Calculated properties

reaction Rh(acac)(CO)2* + O* → Rh(acac)(CO)* + CO2* on Rh(100), acac: acetylacetonate / r2SCAN+rVV10//rev-vdW-DF2 (remark: this method puts whole depositions too far uphill) / reaction energy E$_{rxn}$, non-interacting separate adsorbates 0.61 eV
bare iridium (111) substrate, band of the bend of CH bonded to two C and Ru (the 5th highest in wavenumber of 6 such; 2 modes per cell) at the reacting site after the step RuCp2 → Ru(C5H5)* + C5H5*, computational cell 1.0 nm² in area / GGA-PBEsol (remark: not checked against measurements; the product may have lower forms) / IR intensity per cell from the dynamic dipole normal to the surface 0.1 km/mol
In substituting for one Ti atom in the outermost layer of the Si/Ti-terminated C54-TiSi$_{2}$(131) surface, lattice parameters a < b < c / rev-vdW-DF2 / height of the indium atom over the uppermost atoms of the pristine surface 0.66 Å / shift of In from its lattice site 0.73 Å / In–Si NN distance 2.86 Å / In–Ti NN distance 3.24 Å / atoms-in-molecules (AIM) charge of indium 0.29 e / max. host atom displacement 0.33 Å
amorphous SiBCN network in which 8% of the atoms are hydrogen (simulation cell Si$_{28}$B$_{24}$N$_{54}$C$_{8}$H$_{10}$), reaction Si-C + CH3OH → Si-OCH3 + H-C of one molecule with one Si-C bond, for one representative 1.9 Å Si–C bond, attacked Si coordinated by 3 N and 1 C, leaving C by 2 B and 2 Si, at 99°, 107° and 119° to the breaking bond / PBE0-D3(BJ) on r2SCAN+rVV10 geometries (remark: the glass is a bond-switching model; this glass's gap and easiest reactions may be those of defects; the highest of 2 saddles) / calculated Γ-point band gap of the cell at the transition state 4.04 eV
CH$_{2}$C(CH)N* → CH$_{2}$CN* + CH* on the Al/Cu-terminated η2-CuAl(001) surface, indexed with b < c < a / optB88-vdW//rev-vdW-DF2 (remark: not checked against measurements; the surface itself rearranges) / reaction energy E$_{rxn}$, non-interacting separate adsorbates -0.08 eV
amorphous phase of In-Ga-Zn-O with 2:1:3 cation stoichiometry, Ga atom (bonded to 4 O; 3.53 Å from the defect) at an O vacancy (charge +2; the missing O was bonded to 1 Ga and 3 Zn; nearest metals Zn at 2.3 Å, Zn at 2.4 Å, Zn at 2.6 Å, Ga at 3.0 Å and Zn at 3.4 Å) / HSE06 on r2SCAN geometries (remark: such values missed their lab check; a learned potential made the glass) / ⁷¹Ga C_Q 6.2 MHz
germanium-I, substitutional P atom adjacent to a substitutional Sb atom, at the measured lattice, charge 0, atom: Ge with 1 P at 2.34 Å and 3 Ge at 2.45 to 2.46 Å, 2.3 Å from the defect / r²SCAN / ground-state Bader charge of Ge 0.16 e / Ge Bader charge variation ΔQ with respect to the perfect lattice 0.16 e
amorphous phase of In-Ga-Zn-O with 1:2:1 cation stoichiometry, O atom (bonded to 2 Ga and 1 Zn; 3.37 Å from the defect) at an O vacancy holding two H (charge 0; as two H on metals; the missing O was bonded to 2 Ga and 1 Zn; nearest metals Ga at 1.7 Å, Zn at 2.6 Å, Ga at 2.6 Å, Ga at 3.1 Å and Ga at 3.1 Å) / HSE06 on r2SCAN geometries (remark: such values missed their lab check; a learned potential made the glass; includes a lasting rearrangement of the glass) / NQCC C_Q for ¹⁷O 5.06 MHz